First-principles data

Within HSE06, substitutional Ti on the Hf site in hafnon (HfSiO4) (net magnetization 0 μB (q = 0), 1 μB (q = -1)) is found to have an acceptor ionization energy (-1/0) of 3.78 eV and an acceptor level (-1/0) below E_c of 3.46 eV.